First-principles data

[PET-MAD-S 1.6 (machine-learned potential)] tetragonal NbVSe₅ (space group P4/nmm): bulk modulus K = 31 GPa
[DFT-PBEsol] cubic TiMnFePt (space group F-43m): bulk modulus K = 199 GPa
[DFT (r2SCAN)] hexagonal HfV₆P₄ (space group P-6m2): bulk modulus K = 204 GPa
[SevenNet-0 (machine-learned potential)] hexagonal Y₃Ni₂AgAl₃ (space group P-62m): bulk modulus K = 82 GPa
[DFT-PBEsol] cubic CrFeSi₂ (space group Fm-3m): bulk modulus K = 213 GPa
[SevenNet-l3i5 (machine-learned potential)] Ba2SrSn3O9 (space group Cmmm): bulk modulus K = 140 GPa
[SevenNet-l3i5 (machine-learned potential)] tetragonal MnCo₂Al₃ (space group P4/mmm): bulk modulus K = 183 GPa
[PET-OMAD-S (machine-learned potential)] Hf4NbN4 (space group I4/m): bulk modulus K = 234 GPa